[DFT-PBEsol] SnSi2Ge3 (space group Imm2): calculated smallest direct gap = 0.525 eV
[DFT-HSE06] tetragonal TiPbO3 (space group P4mm): calculated smallest direct gap = 4.081 eV
[DFT (LDA)] MoSeTe (space group P-6m2): calculated smallest direct gap = 1.066 eV
[DFT-PBEsol] monoclinic SnK2Cl6, +1.6% biaxial strain in the (010) plane: calculated smallest direct gap = 2.897 eV